First-principles data

With r2SCAN meta-GGA, we obtain for La2CoIr3As4 (P-4m2) a Co quadrupolar coupling constant CQ (absolute value) of 33.9 MHz and a position of the highest-frequency peak in the cobalt NQR spectrum of 7.27 MHz.

With r2SCAN meta-GGA, we obtain for Mg14ZrCu (Amm2, #38) a Cu quadrupolar coupling constant CQ (absolute value) of 23.9 MHz and a position of the highest-frequency peak in the copper NQR spectrum of 12.0 MHz.

Calculations on Ho8CoGa3 (P63mc, #186) with r2SCAN meta-GGA yield a Ga quadrupolar coupling constant CQ (absolute value) of 14.3 MHz and a position of the highest-frequency peak in the gallium NQR spectrum of 7.68 MHz.

Calculations on CsICl2 (R-3m, #166) with r²SCAN+rVV10 yield an I quadrupolar coupling constant CQ (absolute value) of 2928 MHz, a position of the highest-frequency peak in the iodine NQR spectrum of 878 MHz, a principal EFG component Vzz at the Cl site of 21.8 ×10²¹ V/m², an EFG asymmetry parameter η at the Cl site of 0.00, a Cl quadrupolar coupling constant CQ (absolute value) of 43.1 MHz and a position of the highest-frequency peak in the chlorine NQR spectrum of 21.5 MHz.

Calculations on Ba2NiPtN (P4/mmm) with r2SCAN meta-GGA yield a Ni quadrupolar coupling constant CQ (absolute value) of 12.2 MHz, a position of the highest-frequency peak in the nickel NQR spectrum of 6.11 MHz, a principal EFG component Vzz at the N site of -2.38 ×10²¹ V/m², an EFG asymmetry parameter η at the N site of 0.00, a N quadrupolar coupling constant CQ (absolute value) of 1.18 MHz and a position of the highest-frequency peak in the nitrogen NQR spectrum of 0.884 MHz.

Calculations on natrochalcite-type NaCo2Mo2O10H3 with r²SCAN+U yield a Co quadrupolar coupling constant CQ (absolute value) of 100 MHz, a position of the highest-frequency peak in the cobalt NQR spectrum of 21.2 MHz, a principal EFG component Vzz at the Mo site of -4.20 ×10²¹ V/m², an EFG asymmetry parameter η at the Mo site of 0.42, a Mo quadrupolar coupling constant CQ (absolute value) of 2.24 MHz and a position of the highest-frequency peak in the molybdenum NQR spectrum of 0.650 MHz.

With r²SCAN+U, we obtain for Rb2KNiF6 (I4/mmm) a K quadrupolar coupling constant CQ (absolute value) of 1.54 MHz, a position of the highest-frequency peak in the potassium NQR spectrum of 0.772 MHz, a principal EFG component Vzz at the Ni site of 15.9 ×10²¹ V/m², an EFG asymmetry parameter η at the Ni site of 0.00, a Ni quadrupolar coupling constant CQ (absolute value) of 62.4 MHz and a position of the highest-frequency peak in the nickel NQR spectrum of 31.2 MHz.

Calculations on RbNa3Cu2P2 (Pm, #6) with r2SCAN meta-GGA yield a Cu quadrupolar coupling constant CQ (absolute value) of 52.7 MHz and a position of the highest-frequency peak in the copper NQR spectrum of 26.5 MHz.

With r2SCAN meta-GGA, we obtain for Cr6GaSi (Pm-3, #200) a Ga quadrupolar coupling constant CQ (absolute value) of 0.766 MHz, a position of the highest-frequency peak in the gallium NQR spectrum of 0.383 MHz, a principal EFG component Vzz at the Si site of 0.27 ×10²¹ V/m² and an EFG asymmetry parameter η at the Si site of 0.00.

Calculations on CsBi2CuS4 (Cmc21, #36) with r²SCAN+rVV10 yield a Cu quadrupolar coupling constant CQ (absolute value) of 35.1 MHz and a position of the highest-frequency peak in the copper NQR spectrum of 19.0 MHz.

With r2SCAN meta-GGA, we obtain for Sc3Pd2Zn3 (P-62m, #189) a Pd quadrupolar coupling constant CQ (absolute value) of 196 MHz, a position of the highest-frequency peak in the palladium NQR spectrum of 58.7 MHz, a principal EFG component Vzz at the Zn site of 5.33 ×10²¹ V/m², an EFG asymmetry parameter η at the Zn site of 0.76, a Zn quadrupolar coupling constant CQ (absolute value) of 15.7 MHz and a position of the highest-frequency peak in the zinc NQR spectrum of 4.32 MHz.

Calculations on La4ZnGa2 (R-3m, #166) with r2SCAN meta-GGA yield a Ga quadrupolar coupling constant CQ (absolute value) of 0.635 MHz and a position of the highest-frequency peak in the gallium NQR spectrum of 0.318 MHz.